First-principles data

Calculations on an O atom (bonded to 4 In; 2.68 Å from the defect) at an O vacancy holding two H (charge 0; as two H on metals; the missing O was bonded to 3 In; nearest metals In at 2.1 Å, In at 2.2 Å, In at 2.2 Å, In at 3.0 Å and In at 3.4 Å) in a-In–Ga–Zn–O with cation ratio In:Ga:Zn = 4:1:1 with r²SCAN (remark: not checked against measurements; a learned potential made the glass; with the core hole its sign may differ) yield an initial-state O 1s binding-energy shift (relative to its element's mean in the defect-free film) of 0.13 eV and an initial-state O 1s binding-energy shift (relative to the same atom without the defect) of 0.08 eV.

Calculations on Pd on C's site in C (space group Fd-3m) (charge -2, spin 1, about C3v symmetry, nucleus: C with 4 C at 1.52 to 1.55 Å, 3.93 Å from the atom with the most spin, mean of 6 alike) with HSE yield a principal ¹³C hyperfine value (smallest in size) of 18.6 MHz, a principal ¹³C hyperfine value (middle in size) of 18.6 MHz, a principal ¹³C hyperfine value (largest in size) of 23.2 MHz and a core-polarization part of the isotropic ¹³C hyperfine coupling of -1.16 MHz.

With rev-vdW-DF2, we obtain for the reaction CH3C(O)CHC(CH2)O* → CH2C(O)CHC(CH2)O* + H* on Rh(100) a C-H distance in the transition state (breaking bond) of 1.41 Å, a magnitude of the transition state's imaginary frequency (rigid slab) of 748 cm-1, a net Bader charge on the adsorbate in the transition state of -0.86 e and a zero-point correction to the forward barrier of -0.13 eV.

Calculations on interstitial H defect near the a-SiO2/β-Ga2O3 interface with (010) orientation (3.4 Å from interface 1 in a-SiO2, bonded to 1 O for q = +1 and to 1 Si for q = -1) with HSE (remark: one site in one model; a metastable level; its depth differs with its charge; this method missed its lab check; includes rebonding) yield a mass-weighted displacement ΔQ between the charge states (0/-1) of 8.5 amu^½ Å.

Calculations on brittle cleavage parallel to the (111) crystallographic plane of cubic gallium(III) phosphide (GaP) (space group F-43m) (interlayer spacing 2.36 Å at the cut, Ga termination on one face and P on the other) with r²SCAN yield a density of broken bonds of 7.8 per nm² and a longitudinal elastic stiffness along the plane's normal of 186 GPa.

With r²SCAN, we obtain for rhombohedral germanium monotelluride (GeTe) (space group R3m) (polar rhombohedral structure, in compression along [2-1-10], other stresses relaxed) a volume change (at 12% compressive strain) of 0.7 %.

Calculations on V_{O}-Ga_{Al} in theta-aluminium oxide (space group C2/m) (lowest-energy configuration for each charge state) with DD-r2SCAN (remark: not checked against measurements) yield a lowest principal value of the elastic dipole (positive if it expands the crystal) (charge 0) of -6.1 eV, a middle principal value of the elastic dipole (positive if it expands the crystal) (charge 0) of 1.5 eV and a highest principal value of the elastic dipole (positive if it expands the crystal) (charge 0) of 2.8 eV.

With r2SCAN with HSE06 band edges, we obtain for interstitial Au in cubic BAs (space group F-43m) (in the growth that favours it most, with chemical potentials relative to the elements of -0.12 eV for Au) (remark: a lower state may be missing; the defect may not keep this charge in a larger cell; not checked against measurements) a formation energy with Fermi level at valence band top (charge -2) of 12.16 eV.

Calculations on near-surface diffusion of atomic O into the Cu(111) slab (weakest-bound of 3 O adatoms per supercell (5.9 atoms/nm²), from its preferred subsurface site in the top 2.15 Å to its preferred site 2.15 to 4.3 Å below the surface, others still adsorbed) with rev-vdW-DF2 (remark: not checked against measurements; a host atom moved far off its site; the saddle leads to a state with another adatom moved) yield an overall barrier (without zero-point energy) of 1.11 eV and a zero-point correction to the barrier of 0.02 eV.

With HSE06 on r2SCAN geometries, we obtain for Li on Ga's site at the threading edge (a-type) dislocation in GaN (space group P63mc) (Burgers vector 1/3⟨11-20⟩, line along [0001], glide plane (1-100), core structure: 8 ring, one defect per 10.4 Å of line) (remark: the same calculation in r2SCAN missed its lab check in Si; the clean core has a lower form, which was corrected for) a binding energy to the dislocation (positive if they attract, charge -2) of 1.54 eV, a binding energy to the dislocation (positive if they attract, charge 0) of 2.66 eV and a binding energy to the dislocation (positive if they attract, charge -1) of 1.84 eV.

With r2SCAN+rVV10 on rev-vdW-DF2 geometries, we obtain for an ordered monolayer of the alcohol C18H38O (R-OH → RO* + H*, R = octadecyl, H* on a surface anion) on bare rutile TiO2(110) (remark: this kind of calculation missed its lab check; sensitive to the slab's thickness; at one density or more, not every molecule is bonded to the surface; at one density or more, protons moved, so the layer isn't quite the equation's product) a packing density with the lowest energy per molecule (out of 2.61, 3.49 and 5.23) of 3.49 molecules/nm².

Calculations on the reaction Si2H6* → SiH3SiH2* + H* on Si-terminated HfSi(210) (axes b < c < a) with rev-vdW-DF2 (remark: this method missed its lab check; an adsorbate has partly split) yield an activation barrier from the adsorbed reactant of 0.46 eV.

Calculations on P42/nmc tetragonal HfO2 containing 12.5% aluminum and 6.25% molybdenum on the metal sites (stress-free, Hf26Al4Mo2O64 SQS supercell, one configuration) with r2SCAN+rVV10 (remark: this method missed its lab check; the tetragonal cell is distorted, and is tetragonal only on average) yield a mean static permittivity (at fixed strain) of 28.2, a lowest principal static permittivity (at fixed strain) of 18.1, a middle principal static permittivity (at fixed strain) of 30.2 and a highest principal static permittivity (at fixed strain) of 36.4.

Calculations on NH_ads → H_ads + N_ads on Ni2Al3(10-11), Al-terminated with r2SCAN+rVV10//rev-vdW-DF2 (remark: the same calculation in rev-vdW-DF2 missed its lab check) yield an activation barrier from the adsorbed reactant of 1.52 eV.

With DD-PBE0 on HSE06 geometries, we obtain for Cr_{i}-In_{Si} in diamond cubic silicon (charge +1, spin 2, about Cs symmetry, nucleus: Si with 3 Si at 2.34 to 2.36 Å, 1 In at 2.67 Å and 1 Cr at 2.71 Å, 2.71 Å from the atom with the most spin, mean of 2 alike) a net spin on the atom (in its Voronoi cell) of -0.011 electrons.

Calculations on an In atom (bonded to 4 O; to 5 O without the defect; 2.29 Å from the defect) at an O vacancy holding one H (charge +1; as H on metal; the missing O was bonded to 3 In and 1 Zn; nearest metals In at 1.9 Å, In at 2.3 Å, In at 2.3 Å, Zn at 2.7 Å and In at 3.3 Å) in non-crystalline In-Zn oxide of metal composition In:Zn = 2:1 with r²SCAN (remark: not checked against measurements; a learned potential made the glass; without the cell's charged background, about 0.2 eV higher per unit of positive charge; with the core hole its sign may differ) yield an initial-state In 1s binding-energy shift (relative to its element's mean in the defect-free film) of -0.10 eV and an initial-state In 1s binding-energy shift (relative to the same atom without the defect) of 0.26 eV.

With r2SCAN+rVV10, we obtain for the reaction GeCl4(g) + H* → GeCl3* + HCl(g) (exchange with a surface group; the two bonds swap partners) at a surface Ge atom on Ge(110) surface covered with adsorbed hydrogen (1.36 nm² surface cell) a Ge-Ge distance at the transition state (a bond that the reaction forms) of 2.65 Å, a Cl-H distance at the transition state (a bond that the reaction forms) of 2.03 Å, a Ge-Cl distance at the transition state (a bond that the reaction breaks) of 2.46 Å, a Ge-H distance at the transition state (a bond that the reaction breaks) of 1.61 Å and a lower bound on the transition state's imaginary frequency of 291 cm-1.

Calculations on Zr–O bond cleavage in Zr(OH)3-OZr(OH)3 (a cluster model of ZrO2) by HF2⁻ in aqueous solution (extra explicit waters: 3, etchant: 1 M, path: new group binds to the metal first) with ωB97M-V/C-PCM//B3LYP-D4 (remark: this method missed its lab check; the change with temperature is unreliable; the metal has fewer neighbors than in many solids, so may react far more easily than its film; the metal may hold too few waters; ωB97M-V's barriers on metals are below measured ones; forms with a further bridge, which can be much lower, were left out) yield a log10 of the Eyring rate per bond in s⁻¹ (80 °C, 1 mol/L of etchant) of 6.1.

Calculations on Hhfac* → hfac* + H* on the Ir(100) surface (Hhfac: hexafluoroacetylacetone (enol), hfac: hexafluoroacetylacetonate) with harmonic transition-state theory on rev-vdW-DF2 (remark: this method missed its lab check on barriers) yield a log10 of the forward rate constant in s⁻¹ (200 °C) of 6.1, a log10 of the forward rate constant in s⁻¹ (300 °C) of 7.4, a log10 of the forward rate constant in s⁻¹ (400 °C) of 8.3, a log10 of the backward rate constant in s⁻¹ (300 °C, per site at unit coverages) of 4.7 and a log10 of the reaction probability per collision from the gas (300 °C) of 0.0.

Calculations on cation–anion co-doped tetragonal Hf0.5Zr0.5O2 (P42/nmc) with Al on 6.25% of cation sites and F on 3.12% of anion sites (stress-free, Hf15Zr15Al2O62F2 SQS supercell, one configuration) with r2SCAN+rVV10 (remark: this method missed its lab check) yield a mean static permittivity (at fixed strain) of 45.0, a lowest principal static permittivity (at fixed strain) of 18.4, a middle principal static permittivity (at fixed strain) of 54.8 and a highest principal static permittivity (at fixed strain) of 61.8.

Calculations on the reaction Ni(CH2CHCH2)2* → Ni(CH2CHCH2)* + CH2CHCH2* on Ni-terminated δ-Ni2Si(100) (axes b < a < c) precovered with 6.7 CH3 per nm² (1.05 nm² cell) with harmonic transition-state theory on RPBE//rev-vdW-DF2 (remark: the layer rearranges into a higher form than its reference, and a lower one may exist; DFT didn't follow the whole path; may be too fast, as any rise to the separated fragments isn't counted; the reactant is unbound in this method, so this means little) yield a log10 of the forward rate constant in s⁻¹ (200 °C) of -18.7, a log10 of the forward rate constant in s⁻¹ (300 °C) of -13.5 and a log10 of the forward rate constant in s⁻¹ (400 °C) of -9.9.

Calculations on a single Co adatom on a coherently strained Ta bilayer on a substrate of Mo(110) with RPBE (remark: the same calculation in r2SCAN+rVV10 missed its lab check on metal adatoms; functionals disagree on its spin; the added element's arrangement is assumed) yield an adsorption energy from the free atom (negative if bound) of -4.248 eV.

With PBE0-D3(BJ)/SMD//B3LYP-D4, we obtain for the aqueous-phase reaction of H2O2 with the scandium silicate model cluster Sc(OH)2(H2O)–OSi(OH)3 that breaks the Sc–O bond but preserves the O–O bond (extra explicit waters: 3, etchant: 1 M, path: new group binds to the metal first) (remark: this method missed its lab check; includes the metal's uptake of water; the metal may hold too few waters; forms with a further bridge, which can be much lower, were left out) a Gibbs energy of the reactant complex relative to the separated reactants (25 °C) of -45.0 kJ/mol, a Gibbs energy of the first transition state relative to the separated reactants (Sc-O forms, 25 °C) of -14.0 kJ/mol, a Gibbs energy of the first intermediate relative to the separated reactants (with the bond whole and a new group other than water on the metal, 25 °C) of -32.5 kJ/mol, a Gibbs energy of the second transition state relative to the separated reactants (2 H transfers, 25 °C) of -18.7 kJ/mol, a Gibbs energy of the second intermediate relative to the separated reactants (with the bond whole and a new group other than water on the metal, 25 °C) of -42.9 kJ/mol and a Gibbs energy of the third transition state relative to the separated reactants (2 H transfers, 25 °C) of -17.7 kJ/mol.

With HSE, we obtain for V_{Sb}-Ga_{Sb} in gallium antimonide-I (lowest-energy configuration for each charge state) (remark: not checked against measurements) a change in formation energy at a hydrostatic volume change of -1.5% (charge -1, Fermi level at the valence band top) of -121 meV, a change in formation energy at a hydrostatic volume change of +1.5% (charge -1, Fermi level at the valence band top) of 96 meV, a change in formation energy at -2% biaxial strain in the (001) plane in the most favourable orientation (charge -1, Fermi level at the valence band top) of -432 meV, a change in formation energy at +2% biaxial strain in the (001) plane in the most favourable orientation (charge -1, Fermi level at the valence band top) of -106 meV, a change in formation energy at -1% strain under uniaxial stress along [110] in the most favourable orientation (charge -1, Fermi level at the valence band top) of -199 meV and a change in formation energy at +1% strain under uniaxial stress along [110] in the most favourable orientation (charge -1, Fermi level at the valence band top) of -36 meV.

With LDA, we obtain for polar orthorhombic (Pca21) Hf0.5Zr0.5O2 with Ca on 3.12% of the cation sites and Ta on 6.25% of the cation sites (stress-free, Zr15Hf14Ta2CaO64 SQS supercell, one configuration) (remark: not checked against measurements) a mean optical permittivity of 5.36.

With rev-vdW-DF2, we obtain for Pt-for-N substitution at one site 2.4 Å below the N-terminated epsilon-TaN(10-11) surface (remark: metastable, as a structure with a displaced host atom lies over 1 eV lower) a height of Pt above the clean surface's top atoms of -2.01 Å, a displacement of Pt from the lattice site of 0.59 Å, a distance from Pt to the nearest N of 2.30 Å, a distance from Pt to the nearest Ta of 2.35 Å, a Bader charge of Pt of -1.27 e and a largest displacement of a host atom of 0.66 Å.

With DLPNO-CCSD(T)/CBS//B3LYP-D4 plus ωB97M-V/SMD solvation, we obtain for the aqueous cleavage of the Zr-N bond of ZrF3-NH2 (a cluster model of the oxidised surface of a nitride of Zr) by F⁻ (3 further explicit waters, etchant at 1 mol/L, a path on which the metal first binds the new group) (remark: this method missed its lab check; the change with temperature is unreliable; the metal has fewer neighbors than in many solids, so may react far more easily than its film; the metal may hold too few waters; ωB97M-V's barriers on metals are below measured ones) a log10 of the Eyring rate per bond in s⁻¹ (80 °C, 1 mol/L of etchant) of 5.1.

Calculations on the aqueous half-reaction [TiOCl3(H2O)2]⁻ + H⁺ + e⁻ ⇌ [TiCl3(OH)(H2O)2]⁻ with r2SCAN-D4/SMD//B3LYP-D4 with no outer waters (remark: the same calculation in ωB97M-V/SMD missed its lab check; the method's mean absolute error on like measurements is 0.26 V) yield a standard reduction potential vs SHE of -0.49 V.

With HSE06 ΔSCF on r2SCAN geometries, we obtain for a Ga atom (with a share of the trapped electrons; neighbours O at 1.88, 1.92 and 1.96 Å; nearest metal In at 2.77 Å; 1.6 Å from the defect) at an O vacancy (charge 0; the missing O was bonded to 2 In and 1 Ga; nearest metals Ga at 1.6 Å, In at 2.0 Å, In at 2.6 Å, In at 3.1 Å and In at 3.4 Å) in amorphous In-Ga oxide (In:Ga = 2:1) (remark: not checked against measurements; a learned potential made the glass) a core-level Ga 2p binding-energy shift (relative to its element's mean in the defect-free film) of -0.53 eV.

Calculations on wurtzite ZnO with cerium substituted on 2.08% of cation sites and a compensating cation-vacancy concentration of 2.08% of cation sites (zero stress, one Zn46CeO48 SQS supercell, best unconstrained minimum-energy path found for switching 48 f.u.) with r2SCAN+rVV10 (remark: not checked against measurements) yield a switching barrier of 60.7 meV per formula unit.

With r²SCAN, we obtain for a Zn atom (neighbours O at 1.86, 2.00, 2.09 and 2.29 Å; nearest metal Ga at 2.85 Å; 3.85 Å from the defect) at an O vacancy (charge +2; the missing O was bonded to 2 Ga and 2 Zn; nearest metals Ga at 2.1 Å, Ga at 2.3 Å, Zn at 2.4 Å, Zn at 2.7 Å and Ga at 3.6 Å) in non-crystalline Ga-Zn oxide of metal composition Ga:Zn = 2:1 (remark: not checked against measurements; a learned potential made the glass; without the cell's charged background, about 0.2 eV higher per unit of positive charge; with the core hole its sign may differ) an initial-state Zn 1s binding-energy shift (relative to its element's mean in the defect-free film) of 0.40 eV and an initial-state Zn 1s binding-energy shift (relative to the same atom without the defect) of 0.94 eV.

With HSE, we obtain for Ga on As's site next to S on As's site in zinc-blende GaAs (space group F-43m) (in its lowest form at each charge) a relaxation volume (charge -1, Fermi level at the valence band top) of 2.8 Å³, a relaxation volume (charge -1, Fermi level at the conduction band bottom) of -15.9 Å³, a slope of the formation energy with tensile biaxial strain in the (001) plane (charge -1, Fermi level at the valence band top, minimum over orientations) of -19 meV/%, a slope of the formation energy with tensile biaxial strain in the (001) plane (charge -1, Fermi level at the valence band top, maximum over orientations) of -7 meV/%, a slope of the formation energy with tensile strain under uniaxial stress along [110] (charge -1, Fermi level at the valence band top, minimum over orientations) of -13 meV/% and a slope of the formation energy with tensile strain under uniaxial stress along [110] (charge -1, Fermi level at the valence band top, maximum over orientations) of -1 meV/%.